First-principles data

Crystal & Space group & Theory & Frequency of the softest optical mode at the Brillouin-zone center [cm⁻¹] & Highest zone-centre phonon wavenumber with the longitudinal-optical (LO) correction [cm⁻¹] \\
\hline
Sr$_2$BiI & R$\bar{3}$m & r2SCAN+rVV10 & 52 & 146 \\